First-principles data

DFT-PBEsol predicts that As1 Ca1 Mg2 Sb1 (space group P3m1, trigonal) ((1,1) superlattice) has a volume of 25.4 Å³ per atom.

PET-OMAD-S (machine-learned potential) gives intermetallic IrCuAl2 (space group P4/mmm, tetragonal) a volume of 13.1 Å³ per atom.